DFT results

[r²SCAN] CaBePH in P3m1, temperature: 300, carriers: holes, doping: 19: hole mobility μ_h at room temperature along the second-highest-mobility axis (AMSET) = 135 cm²/(V s), relative contribution of polar optical phonons to hole scattering in the pure crystal at room temperature = 95 %, hole POP scattering rate at room temperature (undoped crystal) = 28.6 per ps, hole drift mobility μ computed using AMSET at a carrier density of 10¹⁹ cm⁻³ and 300 K = 100 cm²/(V s), p-type conductivity at p = 10¹⁹ cm⁻³ and 300 K (AMSET) = 161 S/cm, ZT_max (p-type, T = 300 K, κ_ph assumed) = 0.17